First-principles data

Ti2PdPt [P4/mmm] was studied in r²SCAN, where its sizes of spin moments (with spin-orbit coupling, Ti) equals 0.64 μB.